Simulation summary

The (221) surface of NiCuZn2 in P4/mmm (no spin) was studied in DFT (r2SCAN), where its work function equals 4.46 eV.
tetragonal ScAsS in P4/nmm was studied in r2SCAN+rVV10, where its mean surface energy of the equilibrium shape equals 0.81 J/m², its share of the equilibrium shape on its main form of face equals 40 %, its flatness of the equilibrium shape equals 1, its elongation of the equilibrium shape equals 1.05, its sphericity of the equilibrium shape equals 0.94 and its formation energy of a 5 nm particle equals -1.442 eV per atom.
Within DFT (r2SCAN), tetragonal Hf₂CN in I4₁/amd is found to have a bulk modulus of 264 GPa.
Within DFT (r2SCAN), the (2 1 1) facet of tetragonal EuGa₁₄SiAs₁₆ in I4̄2m is found to have a surface energy of 0.74 J/m2.
Within DFT (r2SCAN), the (0001) facet of rhombohedral Ni₃Pd₂Ga₁₀ in R3̄m (treated as non-magnetic) is found to have a surface energy of 1.01 J/m2.
Within DFT (PBEsol), rhombohedral Nb₇C₆ in R3̄ is found to have a density of 7.79 g/cm³, an energy above competing phases of 6 meV/atom and a states at Fermi level of 0.41 per eV per atom.
Within DFT (r2SCAN), CaNi8Zn4 in I4/mmm is found to have a volume of 12.6 Å³/atom.
monoclinic K₄CaSi₂S₆ in C2 was studied in hybrid DFT (HSE06), where its calculated least direct gap equals 4.34 eV, its density equals 2.17 g/cm³ and its energy above competing phases equals 10 meV/atom.
orthorhombic NbRh in Pmma was studied in DFT (r2SCAN), where its root-mean-square Fermi velocity equals 4.64 10⁵ m/s, its plasma frequency along a equals 4.32 eV, its plasma frequency along b equals 5.94 eV and its plasma frequency along c equals 5.83 eV.
Within r2SCAN+rVV10, tetragonal Sr₆Ni₂AsCl₅ in I4/mmm is found to have a volume of 30.2 Å³/atom.
monoclinic InGa₃N₄ in Cm was studied in r2SCAN+rVV10, where its formation energy equals -0.52 eV/atom.
tetragonal TlGaO₂ in P4₁2₁2 was studied in r2SCANh, where its net magnetic moment equals 0.00 μB/atom.
Within DFT (r2SCAN), tetragonal CaY₂MgAl₂Hf₂O₁₂ in I4̄2d is found to have a bulk modulus of 150 GPa.
orthorhombic RbPbCl₃ in Pnma was studied in r2SCAN+rVV10, where its formation energy equals -1.79 eV/atom.
Within DFT (r2SCAN), hexagonal MnCo₆B₃ in P6₃mc is found to have a largest atomic moment of 2.92 μB, a magnetisation of 1.41 T, a size of the spin polarisation at Fermi level of 39 % and a lead of parallel spins over the best other order of 61 meV per magnetic atom.
Within DFT (r2SCAN), rhombohedral GaRh₃O₆ in R3̄ is found to have a shear modulus of 105 GPa and a Young's modulus of 275 GPa.
Within r2SCAN+rVV10, tetragonal BaY₂SiO₃N₂ in I4cm is found to have a net magnetic moment of 0.00 μB/atom.
Within DFT (r2SCAN), the (1 3 0) facet of orthorhombic Hf₃Pt₃GaSn₂ in Imm2 is found to have a work function of 4.31 eV.
orthorhombic Na₂CaGeO₄ in Pmn2₁ was studied in DFT (r2SCAN), where its bulk modulus equals 65 GPa.
Within r2SCAN+rVV10, cubic Cs₆ZrTeF₈ in Fm3̄m is found to have a formation energy of -3.06 eV/atom.
Within DFT (r2SCAN), GdGaO3 in Pnma is found to have a formation energy of -2.94 eV/atom.
monoclinic PbMnF₈ in C2/m was studied in hybrid DFT (HSE06), where its calculated least direct gap equals 4.12 eV and its calculated band gap with spin-orbit coupling equals 4.12 eV.
monoclinic Hf₃N₄ in C2/m was studied in DFT (r2SCAN), where its bulk modulus equals 208 GPa. When Hf3N4 (phase not stated) is measured, the bulk modulus is 227 GPa.
Within the study of a defect in HSE06 (with r2SCAN+rVV10's lattice and size correction), technetium replacing molybdenum in monoclinic K₂MoO₄ in C2/m is found to have a dopant donor level below the conduction-band bottom, by HSE06 of 2.96 eV, a defect's acceptor level by HSE06, above the valence-band top of 5.46 eV and a defect's deepest level by HSE06, from the nearer band edge of 2.96 eV.
SbAsI6 in R3 was studied in hybrid DFT (HSE06), where its calculated band gap equals 2.56 eV.
Within r2SCAN+rVV10, orthorhombic AgC₄N₃ in Ima2 is found to have an electrons' distance to the next band at their edge of 0.24 eV, a holes' least distance to the next band, among the states near their edge of 0.01 eV, a hole mass in the lightest direction of 1.19 mₑ, a hole mass in the heaviest direction of 6.38 mₑ, a distance from the holes' edge to the other spin's of 0.00 eV and a holes' distance to the next band at their edge of 0.35 eV.
Within DFT (r2SCAN), tetragonal BaHfTi₇O₃N₇ in I4/mmm is found to have a formation energy of -2.34 eV/atom.
The (100) surface of Cd30SnSe22S10 in Cm was studied in r2SCAN+rVV10 (remark: may be polar), where its surface energy equals 0.54 J/m2.
tetragonal SrLaAlO₄ in I4mm was studied in DFT (r2SCAN), where its net magnetic moment equals 0.00 μB/atom.
In2SbAs in P212121 was studied in r2SCAN+rVV10, where its bulk modulus equals 46 GPa.
Within band alignment in G0W0 (on r2SCAN's bands), the (0001) facet of rhombohedral Sb₂Te₃ in R3̄m is found to have an ionisation energy by G0W0 of 5.19 eV and an electron affinity by G0W0 at the most stable face of 4.69 eV.
Within DFT (r2SCAN), orthorhombic Na₂W₂O₇ in Cmce is found to have a net magnetic moment of 0.00 μB/atom.